* Be(H2PO2)2 (P41212), (104) surface, ending in H over H4O: r2SCAN+rVV10 γ_surf 0.44 J/m2
* Co3Al2B2 (Cmmm), (061) surface, ending in B over Co: DFT (r2SCAN) γ_surf 1.78 J/m2
* ScPdPtGa (F-43m), (100) surface, ending in half a plane of PdPt over ScGa: DFT (r2SCAN) γ_surf 1.67 J/m2
* monoclinic MgGa₄O₇(40-1) (C2/c, #15), outermost layer MgGa₄O₇, subsurface MgGa₄O₇: DFT (r2SCAN) γ_surf 1.31 J/m2
* monoclinic ZnB₂O₄(010) (C2/c, #15), outermost layer Zn, subsurface 2 O: DFT (r2SCAN) γ_surf 0.76 J/m2
* tetragonal Sc₂IrPt(100) (P4/mmm, #123), outermost layer half a plane of IrPt, subsurface 2 Sc: DFT (r2SCAN) γ_surf 1.94 J/m2
* Ta₃AlC₂ MAX phase(10-10), outermost layer C (out of TaC), subsurface Ta (out of TaC) and TaAl: DFT (r2SCAN) γ_surf 3.03 J/m2
* BaAgScTe3 (P21/m), (001) surface, ending in Te over Te and Sc: r2SCAN+rVV10 γ_surf 0.44 J/m2